Computed values

Formula & Method & Vertical position of Hf above the clean surface's outermost atoms [angstrom] & Δr(Hf) relative to the lattice site [angstrom] & Nearest Hf–Co separation [angstrom] & Nearest Hf–Si separation [angstrom] & AIM atomic charge q_Hf [e] & Δr$_{max}$ (host atoms) [angstrom] \\
\hline
Hf in place of one Si atom in the top plane of the Co/Si-terminated CoSi2(110) surface & rev-vdW-DF2 & 0.29 & 0.35 & 2.48 & 2.75 & 1.34 & 0.32 \\